Simulation summary

Q: What does HSE06@PBE give for Sn₃N₄ (space group I4̄3d)?
A: The calculated band gap is 0.6 eV.
When Sn3N4 (γ, spinel, Fd-3m) is measured, the band gap is 1.6 eV (direct, approximate).

Q: What does HSE06@PBE give for a 2D sheet of ZrHf₂S₂Se₄?
A: The calculated band gap is 1.5 eV.

Task: estimate the DFT (PBEsol) result for a 2D sheet of SnHfS₂Se₂ (+0.5% uniaxial strain along a shortest lattice vector).
Answer: calculated band gap 0.0 eV

Task: estimate the DFT (PBE) result for In₃Ag₃Zn₂ (space group P6̄m2).
Answer: calculated band gap 0.0 eV

Task: estimate the HSE06@PBE result for BAl₃As₄ (space group Amm2).
Answer: calculated band gap 1.2 eV

Task: estimate the DFT (PBEsol) result for a 2D sheet of MgMnSSe (remark: not the ground state).
Answer: calculated band gap 0.9 eV

Q: What does DFT (PBE) give for Ti₃Ca₂BaO₉ (space group Cmmm) (+1% biaxial strain in the (100) plane)?
A: The calculated band gap is 1.8 eV.

Q: What does TPSS give for MoAg (space group Cmmm) (remark: doubtful: it relaxed to a cell whose proportions differ from the given one's by over 8%)?
A: The calculated band gap is 0.0 eV.

Q: What does DFT (PBE) give for NiAuSe₂ (space group Amm2) (at 3 GPa)?
A: The calculated band gap is 0.0 eV.

Q: What does GW (G0W0 from PBE) give for ordered Mg₀.₅Zn₀.₅Te (space group P4̄m2)?
A: The calculated band gap is 2.6 eV.

Q: What does HSE06@PBE give for Al₂YLaO₆ (space group R32)?
A: The calculated band gap is 6.7 eV.

Task: estimate the GW (G0W0 from PBE) result for GeSi₂ (space group P3m1) (+2% uniaxial strain along [0001]).
Answer: calculated band gap 0.9 eV

Task: estimate the DFT-LDA result for a sheet of Ge2SSe (+0.5% uniaxial strain in its plane, at right angles to a shortest lattice vector).
Answer: calculated band gap 0.9 eV

Q: What does revTPSS give for ZnPdMg₂ (space group P4/mmm) (+1% uniaxial strain along [001], other dimensions held)?
A: The calculated band gap is 0.0 eV.

Q: What does DFT-LDA give for Fe₃Pd₃CoMn (space group P4̄m2)?
A: The calculated band gap is 0.0 eV.

Q: What does rSCAN give for NbMoN2 (space group Pmm2) (on the lattice of WMoN2)?
A: The calculated band gap is 0.0 eV.

Task: estimate the DFT (PBE) result for KIrIn (space group F-43m).
Answer: calculated band gap 0.0 eV

Q: What does WC give for antiperovskite SnCa₃O (+1.2% shear strain between [001] and [110])?
A: The calculated band gap is 0.0 eV.

Task: estimate the GW (G0W0 from PBE) result for PtHfSi (space group F4̄3m) (+1% uniaxial strain along [001]).
Answer: calculated band gap 1.6 eV

Task: estimate the DFT (PBE) result for HfSi3C3Sn (space group Cm).
Answer: calculated band gap 0.0 eV

Task: estimate the PBE0 result for ordered Hf₀.₅Zr₀.₅O₂ (space group P4̄2₁m).
Answer: calculated band gap 6.1 eV

Task: estimate the rev-vdW-DF2 result for TiHfZrSr₃O₉ (space group Amm2) (at 6 GPa).
Answer: calculated band gap 2.6 eV

Task: estimate the HSE06@PBE result for ordered W₀.₅Mo₀.₅S₁.₅Se₀.₅ (space group P3m1).
Answer: calculated band gap 1.3 eV

Task: estimate the DFT (r2SCAN) result for ordered AlTe₀.₅S₀.₅ (space group R3̄m).
Answer: calculated band gap 0.0 eV